DFT (r2SCAN) gives AgPtScY [#99] a principal component of the electric field gradient at the silver site of -0.82 ×10²¹ V/m² and a η<sub>Q</sub>(Ag) of 0.00.
DFT (r2SCAN) gives La5Al2Sn5 [C2/m] a stiffness matrix element C<sub>11</sub> of 120 GPa, a stiffness matrix element C<sub>12</sub> of 41.9 GPa, a stiffness matrix element C<sub>13</sub> of 28.8 GPa, a stiffness matrix element C<sub>22</sub> of 108 GPa, a stiffness matrix element C<sub>23</sub> of 40.5 GPa and a stiffness matrix element C<sub>33</sub> of 74.5 GPa.
r2SCAN shifted to the HSE06 gap predicts that Nd2HgO4 [C2/m] has a static refractive index n(0) of 2.05, an optical permittivity ε<sub>opt</sub> of 4.22, an index of refraction at 589 nm of 2.10, an optical anisotropy Δn in the long-wavelength limit of 0.136, an optical anisotropy Δn (589 nm) of 0.148 and an Abbe number (ν<sub>d</sub>) of 29.
DFT (r2SCAN) gives Al<sub>3</sub>CrHf<sub>2</sub> [#194] an ε<sub>2</sub> at 0.5 eV excluding the intraband (Drude) term of 27, an ε<sub>2</sub> at 0.75 eV excluding the intraband (Drude) term of 30, an ε<sub>2</sub> at 1 eV excluding the intraband (Drude) term of 33, an ε<sub>2</sub> at 1.25 eV excluding the intraband (Drude) term of 27, an ε<sub>2</sub> at 1.5 eV excluding the intraband (Drude) term of 28 and an ε<sub>2</sub> at 2 eV excluding the intraband (Drude) term of 24.
DFT (r2SCAN) predicts that In<sub>3</sub>Pd<sub>2</sub>Rh [#123] has a net magnetization of 0.02 μ_B/atom.
hybrid DFT (HSE06) predicts that potassium barium gold sulfide (KBaAuS2) [P2/c] has a calculated E<sub>gap</sub> of 3.18 eV.
DFT (r2SCAN) gives O<sub>6</sub>OsScY [#163] a saturation magnetisation μ_0M_s of 0.20 T and a spin polarization at the Fermi level of 100 %.
DFT (r2SCAN) gives FRhS [#14] a B/G of 2.89, a longitudinal sound velocity v<sub>L</sub> of 5.46 km/s, a shear wave velocity of 2.65 km/s, a mean sound speed of 2.98 km/s, a θ<sub>D</sub> of 364 K and a glass limit of κ<sub>lat</sub> of 1.0 W/(m·K).
DFT (r2SCAN) predicts that Mg5ZnSn4 [P4/mmm] has a volume of 22.5 A^3/atom.
hybrid DFT (HSE06) predicts that Br<sub>6</sub>InSnY [#149] has a calculated E<sub>g</sub>^dir of 3.54 eV, a calculated E<sub>g</sub> (with SOC) of 3.29 eV and a calculated minimum direct band gap with spin-orbit coupling of 3.47 eV.
r2SCAN shifted to the HSE06 gap gives ClF<sub>4</sub>LiPu [#12] a refractive index along the b axis at 589 nm of 1.60, a refractive index (589 nm, 3° from c) of 1.72 and a refractive index at 589 nm nearly normal to the bc plane of 1.86.
DFT (r2SCAN) predicts that BaZn<sub>4</sub> [#139] has a reflectivity (450 nm) of 59 %, a reflectivity (550 nm) of 67 %, a reflectivity (633 nm) of 64 % and a reflectivity (650 nm) of 64 %.
r2SCAN shifted to the HSE06 gap gives O<sub>3</sub>PbZr [#62] a lowest photon energy with direct absorption coefficient α<sub>dir</sub> ≥ 1 μm⁻¹ of 3.78 eV, a calculated absorption onset energy minus bandgap of 0.09 eV, a lowest photon energy with direct absorption coefficient α<sub>dir</sub> ≥ 10 μm⁻¹ of 4.48 eV, a 589 nm absorption coefficient due to k-conserving transitions of 0.00 per μm and an ideal solar conversion efficiency of a 0.5 micron thick PV cell without phonon-assisted absorption of 0.3 %.
hybrid DFT (HSE06) gives CuAu-ordered CuInS<sub>2</sub> a calculated E<sub>gap</sub> of 1.12 eV. As measured, CuInS2 (I-42d) has a band gap of 1.53 eV (bulk).
r2SCAN+rVV10 predicts that CuN<sub>3</sub> [#141] has a hole effective mass in the ab plane of 1.2 m₀ and an effective hole mass along the crystallographic c axis of 0.56 m₀.
DFT (r2SCAN) gives La3RhPd2In3 [P-62m] an ε′(633 nm) of -0.80 and an ε″(633 nm) of 14.
DFT (r2SCAN) gives calcium ruthenium indium nitride (Ca2RuInN) [P4/mmm] an ε<sub>2</sub> at 3 eV excluding the intraband (Drude) term of 5.1 and an ε<sub>2</sub> at 5 eV excluding the intraband (Drude) term of 5.6.
DFT (r2SCAN) predicts that V2MoB6 [P6/mmm] has an absorptive part ε<sub>2</sub> of the interband dielectric function averaged from 800 to 2500 nm of 48.
r2SCAN+rVV10 predicts that Cr<sub>2</sub>SiTe<sub>6</sub>Tl<sub>2</sub> [#12] has a volume of 29.6 A^3/atom.
r2SCAN+rVV10 predicts that Cs3AcPu2S6 [C2/m] has a formation energy per atom of -2.02 eV/atom.
DFT (r2SCAN) predicts that GeMgO<sub>6</sub>W [#163] has a B/G of 1.94, a longitudinal sound velocity v<sub>L</sub> of 6.05 km/s, a shear wave velocity of 3.35 km/s, a mean sound speed of 3.73 km/s, a θ<sub>D</sub> of 503 K and a glass limit of κ<sub>lat</sub> of 1.5 W/(m·K).
DFT (r2SCAN) predicts that ZrNi2 [Fd-3m] has an ε′(633 nm) of -13 and an ε″(633 nm) of 26.
r2SCAN shifted to the HSE06 gap gives Ir<sub>2</sub>O<sub>12</sub>S<sub>3</sub> [#148] a lowest photon energy with direct absorption coefficient α<sub>dir</sub> ≥ 1 μm⁻¹ of 3.99 eV, a calculated absorption onset energy minus bandgap of 0.04 eV, a lowest photon energy with direct absorption coefficient α<sub>dir</sub> ≥ 10 μm⁻¹ of 4.34 eV, a 589 nm absorption coefficient due to k-conserving transitions of 0.00 per μm and an ideal solar conversion efficiency of a 0.5 micron thick PV cell without phonon-assisted absorption of 0.0 %.
DFT (r2SCAN) gives BBi<sub>2</sub>Ti<sub>6</sub> [#189] a volume-normalized absorption cross section of a small nanosphere in water (400–700 nm) of 13 μm²/μm³ and a volume-normalized absorption cross section of a small nanosphere in water (700–1350 nm) of 4.2 μm²/μm³.